DFT (PBEsol) run on OH-terminated α-Al2O3(0001) with 15.3 bridging OH nm⁻², band of the Si-H stretch of SiH2 bonded to Cl and O (2 modes per cell) at the reacting site after the step O-H* + SiH2Cl2 → O-SiH2Cl* + HCl, 1.4 nm² supercell (remark: such values missed their lab check in r2SCAN+rVV10; the product may have lower forms) finished: harmonic wavenumber (intensity-weighted mean) = 2149 cm-1